ordered CdS0.5Se0.5 in C2/m by SevenNet-0 (machine-learned potential) => ΔE relative to the I41/amd configuration 3.304 meV atom⁻¹